We ran r²SCAN on tetragonal Mg2MnAu9 (#123) and found that its net magnetic moment μ is 0.00 μ_B/atom. When triclinic CsCeSn2Br8 (#2) is calculated with r²SCAN+U, the net magnetic moment μ is 0.08 μ_B/atom. When orthorhombic Sr6Ga3O (#36) is calculated with r²SCAN, the net magnetic moment μ is 0.00 μ_B/atom. When triclinic V3S5 (#2) is calculated with r²SCAN, the net magnetic moment μ is 0.62 μ_B/atom. When monoclinic Tl2CrUS4 (#10) is calculated with r²SCAN, the net magnetic moment μ is 0.75 μ_B/atom. When hexagonal Sc4ZnC2Bi (#187) is calculated with r²SCAN, the net magnetic moment μ is 0.00 μ_B/atom. When monoclinic Sr2InHfO6 (#14) is calculated with r²SCAN, the net magnetic moment μ is 0.10 μ_B/atom. When monoclinic K3Bi2PuTe6 (#12) is calculated with r²SCAN+rVV10, the net magnetic moment μ is 0.00 μ_B/atom.